DFT results

Within r2SCAN, trilithium tantalate [C2/m, No. 12] (-1% biaxial strain in the (001) plane) is found to have an energy relative to the unstrained cell of 1.392 meV/atom and a mean in-plane stress, positive in tension of -2.355 GPa.
orthorhombic potassium niobium oxide was studied in HSEsol, where its calculated band gap equals 3.24 eV.